DFT results

When a Hf atom (bonded to 6 O at 1.92 to 2.28 Å; 2.9 Å from the defect's centre; 0.4 Å into the amorphous HfO2 from the interface) at interstitial H (charge +1; 2.1 Å into the amorphous SiO2 from the interface) in a stack of amorphous HfO2 on amorphous SiO2 is calculated with HSE06 ΔSCF (remark: atoms' shifts narrowly missed their lab check; one small model of the interface; the frozen core made Hf's shifts 21% too large in test molecules), the ΔBE(Hf 4f) vs. the interior mean of defect-free amorphous HfO₂ is 0.51 eV.
We ran HSE06 ΔSCF on r2SCAN geometries on fluorine on the oxygen site next to a hafnium vacancy (FO–VHf) in hafnium zirconate [#7] (polar orthorhombic phase, Hf and Zr in alternate (001) planes, charge -3, on the O site with 2 Hf at 2.04 to 2.13 Å and 1 Zr at 2.17 Å, atom: Hf with 6 O at 2.03 to 2.22 Å and 1 F at 2.14 Å, 2.1 Å from the defect) (remark: such values missed their lab check, which had only other elements; the frozen core may make Hf's shifts 10 to 20% too large) and found that its Hf 4f core-level shift (CLS) referenced to the ideal bulk crystal is -0.14 eV.
When interstitial hydrogen next to interstitial nitrogen (Hᵢ–Nᵢ) in monoclinic hafnium(IV) oxide (charge 0, atom: Hf with 7 O at 2.11 to 2.25 Å and 1 N at 2.20 Å, 2.2 Å from the defect) is calculated with PBEsol ΔSCF on r2SCAN geometries (remark: such values missed their lab check, which had only other elements; the frozen core may make Hf's shifts 10 to 20% too large), the Hf 4f core-level shift (CLS) referenced to the ideal bulk crystal is -0.01 eV.